According to rev-vdW-DF2//r²SCAN+rVV10, the reaction O(surface) + F2(g) → 2 F(surface) + 1/2 O2(g) on rearranged surface-fluorinated wz-ZnO(10-10) slab bearing F, with a further 2 F substituted for each of 2.2 O atoms per nm² (1.34 nm² cell) (remark: not checked against measurements; a rebuilt layer, which a real surface needn't reach) has a mean ΔE_rxn from zero up to this coverage of -3.70 eV.
According to r²SCAN+rVV10, the reaction 1/2 O2(g) → O(surface) on initially bare Ag(100), after adsorbing 3.0 O per nm² (1.33 nm² cell) (remark: this method missed its lab check) has a mean ΔE_rxn from zero up to this coverage of -1.03 eV and a mean energy change of the reaction on going from 0.8 nm⁻² to this coverage of -1.04 eV.
According to HSE06//r²SCAN+rVV10, the reaction OH(surface) + 1/2 Cl2(g) → Cl(surface) + 1/2 O2(g) + 1/2 H2(g) on GaN(10-10):OH,H (one OH per top Ga, one H per top N) with 1.0 OH nm⁻² → Cl (0.99 nm² cell) (remark: not checked against measurements) has a mean ΔE_rxn from zero up to this coverage of 1.09 eV.
According to r²SCAN+rVV10, the reaction O(surface) + 2 HF(g) → 2 F(surface) + H2O(g) on fluorinated monoclinic ZrO2(001), with 7.5 bridging F per nm², after replacing 2.8 O per nm² by 2 F each (1.07 nm² cell) (remark: not checked against measurements; a rebuilt layer, which a real surface needn't reach) has a mean ΔE_rxn from zero up to this coverage of -1.77 eV and a mean energy change of the reaction on going from 1.9 nm⁻² to this coverage of -1.68 eV.
At the RPBE//r²SCAN+rVV10 level, the reaction Cl(g) → Cl(surface) on initially bare diamond(100), with symmetric dimers (2×1), after adsorbing 4.0 Cl per nm² (1.01 nm² cell) (remark: r2SCAN+rVV10 missed its lab check on metals; r2SCAN+rVV10's magnetism here may be an artefact) shows a mean ΔE_rxn from zero up to this coverage of -2.98 eV.
At the rev-vdW-DF2//r²SCAN+rVV10 level, the reaction O(surface) + 2 HBr(g) → 2 Br(surface) + H2O(g) on initially bare hexagonal La2O3(0001), after replacing 1.7 O per nm² by 2 Br each (1.20 nm² cell) (remark: not checked against measurements) shows a mean ΔE_rxn from zero up to this coverage of -2.45 eV and a mean energy change of the reaction on going from 0.8 nm⁻² to this coverage of -2.48 eV.
According to RPBE//r²SCAN+rVV10, the reaction F(g) → F(surface) on GaAs(110) slab, initially bare, with F surface coverage of 1.5 atoms per square nanometre (1.35 nm² cell) (remark: r2SCAN+rVV10 missed its lab check on metals; a rebuilt layer, which a real surface needn't reach) has a mean ΔE_rxn from zero up to this coverage of -3.83 eV.
At the HSE06//r²SCAN+rVV10 level, the reaction OH(surface) + HCl(g) → Cl(surface) + H2O(g) on OH-terminated Si(111) face (OH:Si = 1:1 in the top layer) after 0.9 OH per nm² are replaced by Cl (1.15 nm² cell) (remark: r2SCAN+rVV10 missed its lab check on metals) shows a mean ΔE_rxn from zero up to this coverage of -0.18 eV.
According to rev-vdW-DF2//r²SCAN+rVV10, the reaction 1/2 O2(g) → O(surface) on pristine p(2×2)-reconstructed Si0.5Ge0.5(100) slab with tilted dimers after O adsorption at 0.8 per nm² (1.23 nm² cell) (remark: r2SCAN+rVV10 missed its lab check on metals; a rebuilt layer, which a real surface needn't reach; one random arrangement of the alloy) has a mean ΔE_rxn from zero up to this coverage of -3.67 eV.
According to RPBE//r²SCAN+rVV10, the reaction H(g) → H(surface) on initially bare Ru(10-10), after adsorbing 6.5 H per nm² (0.92 nm² cell) (remark: r2SCAN+rVV10 missed its lab check; its electronic state is in doubt; r2SCAN+rVV10's magnetism here may be an artefact) has a mean ΔE_rxn from zero up to this coverage of -2.73 eV.
According to RPBE//r²SCAN+rVV10, the reaction F(g) → F(surface) on HfN(100) slab, initially bare, with F surface coverage of 14.7 atoms per square nanometre (0.81 nm² cell) (remark: not checked against measurements; a rebuilt layer, which a real surface needn't reach; r2SCAN+rVV10's magnetism here may be an artefact) has a mean ΔE_rxn from zero up to this coverage of -5.37 eV.
According to HSE06//r²SCAN+rVV10, the reaction HBr(g) → HBr(surface, split or whole) on HBr-modified α-MoO3(010) (3.1 molecules/nm² adsorbed on the bare surface) (1.29 nm² cell) (remark: not checked against measurements; a rebuilt layer, which a real surface needn't reach; the slab may be too thin) has a mean ΔE_rxn from zero up to this coverage of -0.24 eV and a mean energy change of the reaction on going from 1.5 nm⁻² to this coverage of -0.48 eV.
At the r²SCAN+rVV10 level, the reaction 1/2 Cl2(g) → Cl(surface) on initially bare CoSi2(111), ending in a Si-Co-Si trilayer, after adsorbing 3.6 Cl per nm² (1.10 nm² cell) (remark: not checked against measurements) shows a mean ΔE_rxn from zero up to this coverage of -2.24 eV and a mean energy change of the reaction on going from 0.9 nm⁻² to this coverage of -2.28 eV.
According to RPBE//r²SCAN+rVV10, the reaction N(surface) + 3 HBr(g) → 3 Br(surface) + NH3(g) on β-Si3N4(10-10) after exchange of 3.0 N/nm² for Br at a Br:N ratio of 3:1, starting from the bare surface (1.32 nm² cell) (remark: not checked against measurements; a rebuilt layer, which a real surface needn't reach; this coverage is unstable against its neighbours, or a lower structure was missed) has a mean ΔE_rxn from zero up to this coverage of -3.51 eV and a mean energy change of the reaction on going from 2.3 nm⁻² to this coverage of -3.19 eV.
According to HSE06//r²SCAN+rVV10, the reaction HF(g) → HF(surface, split or whole) on initially bare anatase TiO2(001), after adsorbing 3.1 HF per nm² (1.28 nm² cell) (remark: not checked against measurements; a rebuilt layer, which a real surface needn't reach; the starting surface has a lower form) has a mean ΔE_rxn from zero up to this coverage of -2.12 eV and a mean energy change of the reaction on going from 1.6 nm⁻² to this coverage of -1.65 eV.
According to RPBE//r²SCAN+rVV10, the reaction HBr(g) → HBr(surface, split or whole) on HBr/m-WO3(001) at a coverage of 1.8 HBr per nm², starting from the clean surface (1.08 nm² cell) (remark: not checked against measurements) has a mean ΔE_rxn from zero up to this coverage of 0.02 eV and a mean energy change of the reaction on going from 0.9 nm⁻² to this coverage of -0.16 eV.
At the HSE06//r²SCAN+rVV10 level, the reaction H2O(g) → O(surface) + H2(g) on Ge(111) with 1 ML on-top H (one per top Ge) and 0.8 O/nm² adsorbed (1.25 nm² cell) (remark: r2SCAN+rVV10 missed its lab check on metals) shows a mean ΔE_rxn from zero up to this coverage of 0.17 eV.
At the rev-vdW-DF2//r²SCAN+rVV10 level, the reaction OH(surface) + 1/2 F2(g) → F(surface) + 1/2 O2(g) + 1/2 H2(g) on hydroxylated, reconstructed tetragonal SrTiO3(001) with a SrO termination, twofold Sr-bridging OH and lattice OH, following replacement of 6.6 OH per nm² by F (1.21 nm² cell) (remark: not checked against measurements) shows a mean ΔE_rxn from zero up to this coverage of -0.88 eV.
At the RPBE//r²SCAN+rVV10 level, the reaction S(g) → S(surface) on bare Mo(211) following sulfur adsorption, 2.1 × 10¹⁴ cm⁻² S added (0.97 nm² cell) (remark: r2SCAN+rVV10 missed its lab check; r2SCAN+rVV10's magnetism here may be an artefact) shows a mean ΔE_rxn from zero up to this coverage of -5.41 eV.
According to r²SCAN+rVV10, the reaction HF(g) → F(surface) + 1/2 H2(g) on bare Rh(100) following fluorine adsorption, 20.9 × 10¹⁴ cm⁻² F added (1.15 nm² cell) (remark: this method missed its lab check; a rebuilt layer, which a real surface needn't reach; its electronic state is in doubt; r2SCAN+rVV10's magnetism here may be an artefact) has a mean ΔE_rxn from zero up to this coverage of 0.26 eV.
According to rev-vdW-DF2//r²SCAN+rVV10, the reaction F(g) → F(surface) on bare Ir(100) following fluorine adsorption, 0.9 × 10¹⁴ cm⁻² F added (1.18 nm² cell) (remark: r2SCAN+rVV10 missed its lab check) has a mean ΔE_rxn from zero up to this coverage of -3.87 eV.
At the RPBE//r²SCAN+rVV10 level, the reaction H2O(g) → O(surface) + H2(g) on reconstructed C54 TiSi2(001) slab with 23.0 O per nm² adsorbed (1.57 nm² cell) (remark: not checked against measurements; a rebuilt layer, which a real surface needn't reach) shows a mean ΔE_rxn from zero up to this coverage of -1.32 eV.
At the RPBE//r²SCAN+rVV10 level, the reaction HF(g) → HF(surface, split or whole) on fluorinated MgO(111), with 13.1 bridging F per nm², after adsorbing 8.7 HF per nm² (0.92 nm² cell) (remark: not checked against measurements; a rebuilt layer, which a real surface needn't reach) shows a mean ΔE_rxn from zero up to this coverage of -1.16 eV and a mean energy change of the reaction on going from 6.6 nm⁻² to this coverage of -1.50 eV.
According to RPBE//r²SCAN+rVV10, the reaction O(surface) + 1/2 S2(g) → S(surface) + 1/2 O2(g) on initially bare rutile GeO2(110), after replacing 2.8 O per nm² by S (1.07 nm² cell) (remark: not checked against measurements; sensitive to the slab's thickness) has a mean ΔE_rxn from zero up to this coverage of 1.84 eV.